[r2SCAN meta-GGA] Fe14CoAl(010) slab in No. 65: surface energy = 2.50 J/m2
[r2SCAN meta-GGA] ordered Mg0.75Zn0.25O in No. 221, temperature: 300: lattice thermal conductivity in its best direction at 300 K by the Boltzmann equation in r2SCAN = 23.03 W/(m K), mean lattice thermal conductivity with one isotope of each element at 300 K by the Boltzmann equation in r2SCAN = 23.91 W/(m K), share of the heat-carrying phonons' scattering that is by four-phonon collisions at 300 K by the Boltzmann equation in r2SCAN = 8.8 %, free path beyond which half of the heat is carried at 300 K by the Boltzmann equation in r2SCAN = 148.5 nm, lattice thermal conductivity along a at 300 K by the Boltzmann equation in r2SCAN = 23.03 W/(m K), lattice thermal conductivity along b at 300 K by the Boltzmann equation in r2SCAN = 23.03 W/(m K)
[r2SCAN meta-GGA] Ir2B in P63/mmc, (20-21) surface: work function = 5.33 eV
[r2SCAN+U] PbCoSiO4 in No. 4: free path beyond which half of the heat is carried at 300 K by the Boltzmann equation in r2SCAN+U = 21.2 nm, share of the heat-carrying phonons' scattering that is by four-phonon collisions at 300 K by the Boltzmann equation in r2SCAN+U = 25.4 %
[HSE06 hybrid DFT] Ce2Ta3Nb3S12 in P-62m: computed band gap = 1.04 eV
[phonons at Γ and the response to a field (r2SCAN)] marcasite-type RuSb2: static permittivity, as AMSET was given it = 34.2, polar phonon's effective energy = 29 meV
[r2SCAN meta-GGA] Al2Ti5N8H2 in No. 164, spin-orbit: if heavy: logarithmic mean energy of the phonons that couple in r2SCAN, with any correction for spin-orbit coupling = 29.7 meV, London penetration depth without defects in r2SCAN, with any correction for spin-orbit coupling = 75 nm, coherence length without defects in r2SCAN, with any correction for spin-orbit coupling = 16 nm, spread of the superconducting gap over the Fermi surface in r2SCAN, with any correction for spin-orbit coupling = 29 %, product of λ and the phonons' mean square energy in r2SCAN, with any correction for spin-orbit coupling = 1351 meV²
[DFT (PBEsol)] U2Cr2C3 in C2/m: bulk modulus = 244 GPa